DFT results

crystal  symmetry  theory  remark  ΔHf [eV/atom]
Y3HfO  Pm-3m  DFT-HSE06  doubtful: it includes the strain energy of another functional's geometry  -1.01
CsCa4P2As  P4/mmm  DFT-PBEsol  -  -0.90
Hf2PtS6  P-3m1  optB88-vdW  -  -1.44
CsKSe  P4/nmm  PET-OMAD-S+D3(BJ) (machine-learned potential)  -  -1.17
TaWSe2Te2  P-6m2  DFT-r2SCAN  doubtful: it includes the strain energy of another functional's geometry  -0.40
Hf2Ru6B  Fm-3m  DFT-HSE06  -  -0.51
LiAuGe2  P-6m2  DFT-PBEsol  -  0.52
A15 Mo3Pt  Pm-3n  DFT-PBEsol  -  -0.14